First-principles data

With r2SCAN, we obtain for CaGe₂S₃ (space group P3̄m1) a bulk modulus of 66 GPa.